Calculated properties

Q: What does r2SCAN+rVV10 give for orthorhombic TaRuRhCu in No. 47?
A: The volume is 13.9 Å3/atom.

Task: estimate the rVV10 result for rhombohedral YBr$_3$ in No. 148.
Answer: volume 34.2 Å3/atom

Task: estimate the r²SCAN result for hexagonal SrZnSn in No. 194.
Answer: lowest zone-centre optic mode frequency (negative when imaginary) 61.06 1/cm

Task: estimate the HSE06 result for tetragonal LiNaGa$_2$S$_4$ in No. 82.
Answer: mass density 2.835 g/cm3 and unit-cell parameter a 5.940 Å

Q: What does vdW-DF2 give for wolframite-type ScNbO$_4$ in No. 13?
A: The volume is 12.4 Å3/atom.

Task: estimate the GGA-PBEsol result for tetragonal HfRh$_4$Zn$_2$Si in No. 123.
Answer: volume 13.8 Å3/atom

Q: What does r2SCAN+SOC give for cubic W$_6$PtGa in No. 200 (remark: doubtful)?
A: The mean density of states in a window of roughly ±0.2 eV centred on E$_F$ is 0.442 states/eV per atom.

Q: What does r2SCAN+D3(BJ) give for monoclinic Bi$_3$SbSe$_4$Te$_2$ in No. 8?
A: The effective mass of electrons is 0.18 m_e.

Q: What does TPSSh give for tetragonal AgHg$_2$GaSe$_4$ in No. 121?
A: The computed bandgap is 0.35 eV.

Q: What does r2SCAN+SOC give for tetragonal K$_3$InBr$_4$ in No. 139?
A: The formation energy per atom is -1.76 eV per atom.

Task: estimate the HSE06+D3(BJ) result for trigonal InSbSSe$_2$ in No. 156 (shear strain of +3% between the [11$\bar{2}$0] and [1$\bar{1}$00] directions) (remark: without LO-TO splitting).
Answer: top zone-centre optical mode 247 1/cm

Task: estimate the mBEEF result for trigonal SrCa$_2$As$_2$ in No. 164 ((0001) in-plane biaxial strain of -1.2%).
Answer: volume 30.8 Å3/atom

Q: What does HSE12s give for Al2BPAs2 in P3m1 (+1% biaxial strain in the (0001) plane)?
A: The computed min. direct gap is 1.021 eV.

Task: estimate the r²SCAN result for orthorhombic Na$_2$ZnSiS$_2$Se$_2$ in No. 42 ((010) in-plane biaxial strain of -1.2%) (remark: without LO-TO splitting).
Answer: top zone-centre optical mode 493 1/cm

Q: What does LDA give for cubic Mg$_2$Sc$_6$CO in No. 225?
A: The computed bandgap is 0.00 eV.

Q: What does r²SCAN give for rhombohedral LiK$_2$BiBr$_6$ in No. 148 (at the lattice parameters of LiK$_2$BiCl$_6$) (remark: without LO-TO splitting)?
A: The top zone-centre optical mode is 306 1/cm.